First-principles data

YPtCuAl2 (I4mm) | r2SCAN | bulk modulus: 117 GPa
Li4Zn(PO4)2 (P21/c) | r2SCAN | E_form: -2.47 eV per atom
TiV3In2C2 (P3m1) | r2SCAN | nearest-neighbour V–C distance: 2.04 Å | nearest-neighbour Ti–C distance: 2.09 Å | nearest-neighbour V–In distance: 2.91 Å
FrAtCl2 (R-3m) | r2SCAN+rVV10 | energy separation ΔE to the next valence band: 0.26 eV
Mg3Ga4Al (Pmma) | r2SCAN (remark: metallic, and in good metals electrons carry most of the heat) | Pugh's ratio B/G: 3.60 | longitudinal wave speed cL: 4.22 km s⁻¹ | shear wave velocity: 1.90 km s⁻¹ | average elastic wave velocity vm: 2.14 km s⁻¹ | Debye temperature: 243 K | glass limit of κ_lat: 0.65 W m-1 K-1
Sr4AgSn3 (Pmm2) | r2SCAN | mean Sr Bader volume: 23.2 Å^3 | mean Ag Bader volume: 41.7 Å^3 | mean Sn Bader volume: 47.4 Å^3
Ca7PoBr12 (R-3) | r2SCAN+rVV10 | cell volume per atom: 34.2 Å3/atom
Y11Pd4Zn9 (Cmmm) | r2SCAN | 4d-projected local density of states at the Fermi level per eV per yttrium atom: 1.00 | 4d-projected local density of states at the Fermi level per eV per palladium atom: 0.11 | 3d-projected local density of states at the Fermi level per eV per zinc atom: 0.013